Computed values

We ran r2SCAN+D3(BJ) on Bi1 In2 S2 Sb1 (Cm, #8) (-1% [010] uniaxial strain) and found that its longest In–neighbour distance in the first coordination sphere is 2.857 Å and its average strain perpendicular to the loading direction is 0.339 %.

We ran r2SCAN on Cs1 I4 In2 Tl1 (P2/m, #10) (+0.5% [010] uniaxial strain) and found that its longest In–neighbour distance in the first coordination sphere is 3.600 Å and its average strain perpendicular to the loading direction is -0.199 %.

When AlInSi2S6 (Cm) (+1.2% uniaxial strain along [100]) is calculated with r2SCAN+D3(BJ), the longest In–neighbour distance in the first coordination sphere is 2.970 Å and the average strain perpendicular to the loading direction is -0.413 %.

We ran r2SCAN on Cu2 In1 (Cmcm, #63) (+1.5% (001) biaxial strain) and found that its longest In–neighbour distance in the first coordination sphere is 3.412 Å and its strain component in the direction normal to (001) is -1.348 %.